DFT results

rev-vdW-DF2//r2SCAN+rVV10 run on OH-terminated amorphous SiO2 (4.1 OH nm⁻²), reaction O-H* + MoCl5 → O-MoCl4* + HCl at a full inhibitor layer of pinacolborane (bound by HBpin + H* → BC6H12O2* + H2; 2.8 per nm²), in-plane cell area 1.45 nm² (remark: not checked against measurements; one patch of a glass that a learned potential made; the reference layer relaxed to a lower form; the slab has a lower form) finished: ΔE‡ relative to the separated reactants = 1.98 eV, E_TS − E_IS, with the adsorbed state as initial state (IS) = 2.56 eV, E_TS(inhibited) − E_TS(uninhibited), each at its best site = 2.29 eV, reaction energy to the adsorbed products, relative to the separated reactants = 1.75 eV, reaction energy between isolated reactants and isolated products = 1.84 eV
HSE06 (partly with r2SCAN force constants) + T-matrix and Boltzmann transport run on indium gallium zinc oxide (#160), Y on the Ga site (Y_Ga), ordered cell, neutral defect density 1e20 cm⁻³ (remark: the same calculation in r2SCAN missed its lab check; the real, disordered material conducts heat much less well) finished: mean defect scattering rate of 0.5 THz phonons = 0.0039 ns⁻¹, mean defect scattering rate of 1 THz phonons = 0.071 ns⁻¹, mean defect scattering rate of 1.5 THz phonons = 0.48 ns⁻¹, mean defect scattering rate of 2 THz phonons = 3.1 ns⁻¹, mean defect scattering rate of 3 THz phonons = 38 ns⁻¹, mean defect scattering rate of 4 THz phonons = 41 ns⁻¹